DFT results

Calculations on a surface Ir atom (bonded to 9 Ir, and to N of the adsorbate; 0.2 Å above the adsorbate-free surface's top heavy atom) beside reacted Co(CO)3(NO) (split into C2CoNO3 (on Ir) and CO (on Ir)) on pristine iridium (111) substrate (coverage 0.98 per nm²) with r2SCAN ΔSCF on r2SCAN+rVV10 geometries (remark: its lab check passed, but had no case like this; other products may be lower) yield a core-level Ir 4f7/2 binding energy (from the Fermi level, calibrated to one measured line) of 60.86 eV, a core-level Ir 4f7/2 binding-energy shift (relative to the substrate's own line) of 0.06 eV, an initial-state part of the Ir 4f7/2 shift (relative to the substrate's own line) of -0.09 eV and a final-state (screening) part of the Ir 4f7/2 shift (relative to the substrate's own line) of 0.15 eV.